CoMnO2 (space group R-3m) | RPBE | V/N 11 Å3/atom
CdSiNSb (space group P3m1) | DFT-PBE | V/N 22 Å3/atom